DFT results

amorphous InGaZnO4 of low density (4.75 g/cm³), Zn atom (bonded to 3 O; 2.83 Å from the defect) at an O vacancy (charge +2; the missing O was bonded to 1 In and 2 Zn; nearest metals In at 2.3 Å, Zn at 2.5 Å, Zn at 2.8 Å, Ga at 3.2 Å and Ga at 3.4 Å) | r2SCAN (remark: such values missed their lab check; a learned potential made the glass; the sign means little, as η is near 1) | quadrupole coupling C_Q of ⁶⁷Zn 44.9 MHz | field-gradient asymmetry η 0.93
a-In–Ga–Zn–O with cation ratio In:Ga:Zn = 1:1:4, Zn atom (bonded to 4 O; 3.71 Å from the defect) at an O vacancy holding one H (charge -1; as H on metal; the missing O was bonded to 1 Ga and 2 Zn; nearest metals Zn at 1.6 Å, Zn at 1.7 Å, Zn at 2.1 Å, Zn at 2.2 Å and Zn at 3.3 Å) | r2SCAN (remark: such values missed their lab check; a learned potential made the glass; it may ionize in a larger cell; metals trap two of the electrons, and in HSE06 such forms are almost never as stable as charge +1; includes a lasting rearrangement of the glass) | quadrupole coupling C_Q of ⁶⁷Zn -22.5 MHz | field-gradient asymmetry η 0.82